Simulation summary

* Ti2NbNi3Cu3Al3 (Imm2): r²SCAN ΔE_f -0.5 eV atom⁻¹
* MgRhCoSi (F-43m): r²SCAN DOS within ~0.4 eV of E_F 0.411 states/eV per atom
* BaPd2Ga (P63/mmc), (10-10) surface, 7.6 Å thick: MACE-MPA-0 (machine-learned potential) surface energy per unit area 0.9 J/m²
* cesium manganese bromide (CsMnBr3) (P63/mmc), (10-10) surface, 13.1 Å thick: PBEsol (remark: not the ground state) VBM depth below vacuum 4.4 eV
* HgSnS (P21/m), (010) surface, 11.9 Å film: PBEsol E_vac − E_CBM 4.2 eV
* Zr2NbBi (P4/mmm), (110) surface, 10.4 Å thick: MACE-MPA-0 (machine-learned potential) surface energy per unit area 1.1 J/m²
* In2ZrTe3 (C2/m), (010) surface, 6.4 Å thick: HSEsol E_vac − E_CBM 4.3 eV
* Zr6N6Te2S (P-31m): PET-OMAD-S (machine-learned potential) isotropic shear modulus μ (Hill approximation) 74.01 GPa, Hill-averaged Young's modulus 189.6 GPa, Γ-point frequency of the computational cell's topmost phonon branch 637.3 cm^-1, VRH Poisson's ratio 0.281, v_L (polycrystal) 6.133 km/s, transverse acoustic velocity v_T in polycrystalline form 3.384 km/s
* ordered In0.75Ga0.25S (Pm), neutral vacancy on the indium sublattice (VIn) (site 1 of 3), 32-atom supercell, elemental reference states: LDA (remark: doubtful: it includes the strain energy of another functional's geometry) ΔE_f 3.8 eV
* K2NaFeO3 (Cmme): DD-r2SCANH calculated largest energy gap near the Fermi level 4.905 eV, calculated occupied-unoccupied gap 4.905 eV, largest single-site spin moment (m_max) 3.930 μB
* Pb2SnS2Se (P1), neutral Sn-on-Se antisite (next to 3 Pb and 3 Sn), 36-atom cell, from the pure elements: SCAN (remark: doubtful: it includes the strain energy of another functional's geometry) ΔE_f 1.9 eV
* TiAlV2C4 (C2/m), (010) surface, 7.4 Å thick: PBEsol DOS within ~0.2 eV of E_F 0.416 states/eV per atom